DFT results

Calculations on H2SiCO (space group Cmc2_1, #36) (gap: G0W0, wavelength: 193, thickness: 500) with r²SCAN+rVV10 with independent particles and G0W0's gap yield a variation of the optical absorption onset with polarisation of 1.74 eV, an optical absorption coefficient α at 193 nm of 0.00 per μm, a theoretical maximum solar cell efficiency for a film 500 nm thick of 0.0 %, a high-frequency dielectric constant ε∞ in the independent-particle approximation of 2.68 and a V-number of 72.5. With r²SCAN+rVV10 with independent particles and HSE06's gap, we obtain for Cu2SiSe3 (space group Cmc2_1, #36) (gap: HSE06, wavelength: 589, thickness: 500) a variation of the optical absorption onset with polarisation of 0.09 eV, an optical absorption coefficient α at 589 nm of 4.74 per μm, a theoretical maximum solar cell efficiency for a film 500 nm thick of 24.8 % and a high-frequency dielectric constant ε∞ in the independent-particle approximation of 8.54.